First-principles data

Within r2SCAN+rVV10, a substitutional vanadium impurity at the niobium site in orthorhombic Nb2Cs5S4Cl9 (Immm, orthorhombic) (substituted fraction x = 1/4) is found to have a substitution energy of 1.4 eV.

Within PBEsol, monoclinic PbSiCSn (C2, monoclinic) (remark: doubtful: it relaxed to a cell whose proportions differ from the given one's by over 8%) is found to have a volume of 21 Å³ per atom.

orthorhombic Ta4TiHf3Si4 (Amm2, orthorhombic) was studied in r2SCAN, where its formation energy equals -0.7 eV per atom.

Within rev-vdW-DF2, a Sb(Se) center in orthorhombic Au2SrSiSe4 (I222, orthorhombic) (doped with 6.25% antimony) (remark: doubtful: it relaxed to a cell whose proportions differ from the given one's by over 8%) is found to have a calculated widest gap near the Fermi level of 0.212 eV and a calculated gap between filled and empty levels of 0.000 eV.